Computed values

gas-phase ligand-exchange reaction IrCl3 + SiH3N(CH3)2 → Ir(N(CH3)2)Cl2 + SiH3Cl
functional: ωB97X-D3(BJ)
ΔS$_{rxn}$ at 298 K and 1 bar: -29.7 J/(mol K)
ZPE correction to ΔH$_{rxn}$: 0.9 kJ mol⁻¹

the gas-phase protolysis CrO2Cl2 + H2O2 → CrO2(OOH)Cl + HCl
functional: ωB97X-D3(BJ)
ΔS$_{rxn}$ at 298 K and 1 bar: -11.1 J/(mol K)
ZPE correction to ΔH$_{rxn}$: -9.6 kJ mol⁻¹

gas-phase reaction HfCpCl3 + Si(OH)(OSiH3)3 → HfCp(OH)Cl2 + SiCl(OSiH3)3, second reactant: a molecular model of a lone silanol; surface modeled: silica
functional: ωB97X-D3(BJ)
ΔS$_{rxn}$ at 298 K and 1 bar: -4.9 J/(mol K)

gas-phase abstraction Ir(EtCp)(CO)2 + O → Ir(cyclo[C(CH2CH2)CHCHCHCH])(CO)2 + OH
functional: ωB97X-D3(BJ)
ΔS$_{rxn}$ at 298 K and 1 bar: 30.7 J/(mol K)
ZPE correction to ΔH$_{rxn}$: -17.7 kJ mol⁻¹

the gas-phase protolysis MoO2Br2 + CH3SH → MoO2(CH3S)Br + HBr
functional: ωB97X-D3(BJ)
ΔS$_{rxn}$ at 298 K and 1 bar: -8.3 J/(mol K)
ZPE correction to ΔH$_{rxn}$: -4.9 kJ mol⁻¹

vapor-phase abstraction reaction of SiCl(CH$_3$)$_3$ with bromine atoms producing SiCl(CH$_2$)(CH$_3$)$_2$ and HBr
functional: ωB97X-D3(BJ)
ΔS$_{rxn}$ at 298 K and 1 bar: 41.4 J/(mol K)
ZPE correction to ΔH$_{rxn}$: -19.7 kJ mol⁻¹

gas-phase ligand exchange BH(CH$_3$)$_2$ + BH$_3$ → 2 BH$_2$CH$_3$
functional: ωB97X-D3(BJ)
ΔS$_{rxn}$ at 298 K and 1 bar: 17.7 J/(mol K)
ZPE correction to ΔH$_{rxn}$: 1.9 kJ mol⁻¹

protonolysis reaction InCl$_3$ + (CH$_3$)$_3$CNH$_2$ → In((CH$_3$)$_3$CNH)Cl$_2$ + HCl in the gas phase
functional: ωB97X-D3(BJ)
ΔS$_{rxn}$ at 298 K and 1 bar: -14.0 J/(mol K)
ZPE correction to ΔH$_{rxn}$: -13.2 kJ mol⁻¹

SiH$_2$F$_2$ + H$_2$ → SiH$_3$F + HF (gas-phase protonolysis)
functional: ωB97X-D3(BJ)
ΔS$_{rxn}$ at 298 K and 1 bar: 19.0 J/(mol K)
ZPE correction to ΔH$_{rxn}$: 9.9 kJ mol⁻¹

gas-phase oxidative addition MoHCp(CO)2 + CH4 → MoH2(CH3)Cp(CO)2
functional: ωB97X-D3(BJ)
remark: the path may end in a higher isomer of the product
ΔS$_{rxn}$ at 298 K and 1 bar: -150.3 J/(mol K)
ZPE correction to ΔH$_{rxn}$: 4.2 kJ mol⁻¹

ligand redistribution WHBr$_4$(g) + AlH$_3$(g) → WH$_2$Br$_3$(g) + AlH$_2$Br(g)
functional: ωB97X-D3(BJ)
ΔS$_{rxn}$ at 298 K and 1 bar: 31.6 J/(mol K)
ZPE correction to ΔH$_{rxn}$: 3.6 kJ mol⁻¹

ligand redistribution CrO$_2$Cl$_2$(g) + AlI$_3$(g) → CrO$_2$ClI(g) + AlClI$_2$(g)
functional: ωB97X-D3(BJ)
ΔS$_{rxn}$ at 298 K and 1 bar: 18.7 J/(mol K)
ZPE correction to ΔH$_{rxn}$: -0.3 kJ mol⁻¹

formation of Co(SiCl$_3$)Cl from CoCl$_2$ and SiCl$_2$ via gas-phase insertion
functional: ωB97X-D3(BJ)
remark: a ground state's spin is unsure
ΔS$_{rxn}$ at 298 K and 1 bar: -152.2 J/(mol K)
ZPE correction to ΔH$_{rxn}$: 5.5 kJ mol⁻¹

SiH(CH$_3$)$_3$ + HBr → SiBr(CH$_3$)$_3$ + H$_2$ (gas-phase protonolysis)
functional: ωB97X-D3(BJ)
ΔS$_{rxn}$ at 298 K and 1 bar: -26.2 J/(mol K)
ZPE correction to ΔH$_{rxn}$: -7.4 kJ mol⁻¹